First-principles data

InAl2N3(010) [Cc, monoclinic], 4.9 Å slab; SG4; ionization energy: 4.6 eV